DFT results

Calculations on Sc substituting for Zr in ZrPdAg [P4/nmm] (substituted fraction x = 1/8) with r²SCAN yield a lattice parameter a of 3.408 Å, a lattice constant c of 9.407 Å, an average distance from the impurity site to the 14 nearest atoms of 3.121 Å and a lattice volume change on a per-atom basis of -0.150 %.
Calculations on Mn₂Co₃Si [Cmmm] with r²SCAN yield a lattice parameter a of 3.971 Å, a cell length b of 11.97 Å and a lattice constant c of 5.630 Å.
Calculations on Re substituting for In in wolframite-type InVO₄ (substituted fraction x = 1/4) with r²SCAN yield a lattice parameter a of 4.647 Å, a cell length b of 5.613 Å, a lattice constant c of 4.979 Å, an average distance from the impurity site to the 6 nearest atoms of 1.981 Å and a lattice volume change on a per-atom basis of -1.473 %.
Calculations on In substituting for Hg in MgHgTe₂ [Pmn2₁] (substituted fraction x = 1/8) with r²SCAN yield a lattice parameter a of 4.680 Å, a cell length b of 9.182 Å, a lattice constant c of 6.527 Å, an average distance from the impurity site to the 4 nearest atoms of 2.864 Å and a lattice volume change on a per-atom basis of 1.288 %.
Calculations on Bi substituting for Ti (site 3 of 3) in Hf₂ZrTi₃N₆ [Cm] (Bi doping level: 11.1%) with r²SCAN yield a lattice parameter a of 13.79 Å, a cell length b of 3.159 Å, a lattice constant c of 6.332 Å, an average distance from the impurity site to the 6 nearest atoms of 2.355 Å and a lattice volume change on a per-atom basis of 3.866 %.
With r²SCAN, we obtain for BeCdHgTe₃ [Cm] a lattice parameter a of 14.63 Å, a cell length b of 4.383 Å and a lattice constant c of 6.334 Å.
Calculations on VPt₁₂Pd₃ [P4/mmm] with PBEsol yield a lattice parameter a of 3.887 Å and a lattice constant c of 15.61 Å.
With r²SCAN, we obtain for Mg3Zr4 [P63/m] a lattice parameter a of 8.566 Å and a lattice constant c of 5.004 Å.
With r²SCAN, we obtain for Au substituting for Rh in RhPt5In2 [Pbam] (1 in 4) a lattice parameter a of 5.677 Å, a cell length b of 11.37 Å, a lattice constant c of 3.997 Å, an average distance from the impurity site to the 12 nearest atoms of 2.857 Å and a lattice volume change on a per-atom basis of 0.747 %.
Calculations on Co substituting for Ni (site 2 of 2) in Ni2AgCuIn8 [P422] (1 in 4) with r²SCAN yield a lattice parameter a of 6.631 Å, a lattice constant c of 5.350 Å, an average distance from the impurity site to the 10 nearest atoms of 2.703 Å and a lattice volume change on a per-atom basis of -0.101 %.
With r2SCAN+D3(BJ), we obtain for HfTaSnS₆ [P3m1] a lattice parameter a of 3.553 Å and a lattice constant c of 17.72 Å.
Calculations on SnGeS₄ [I4̄] with PBEsol yield a lattice parameter a of 5.692 Å, a lattice constant c of 9.419 Å, a density ρ of 3.478 g/cm³, a mean nearest-neighbour (NN) spacing of 2.262 Å and an average distance from S to its 2 nearest neighbors of 2.324 Å.
Calculations on Mg2Ga [P31c] with PBEsol yield a lattice parameter a of 7.753 Å and a lattice constant c of 6.791 Å.
With r2SCAN+rVV10, we obtain for NbWS₂Se₂ [P3m1] a lattice parameter a of 3.310 Å and a lattice constant c of 25.42 Å.
Calculations on a (001) film of Ta₄NbC₅ (thickness: approx. 9 Å) with PBEsol yield a lattice parameter a of 7.022 Å, a mean nearest-neighbour (NN) spacing of 2.124 Å and a geometric thickness (center to center of the outermost atoms) of 6.792 Å.
With r²SCAN, we obtain for O substituting for N (site 5 of 6) in HfZr₄NbN₆ [P3m1] (substituted fraction x = 1/18) a lattice parameter a of 3.221 Å, a lattice constant c of 15.72 Å, an average distance from the impurity site to the 6 nearest atoms of 2.362 Å and a lattice volume change on a per-atom basis of 0.232 %.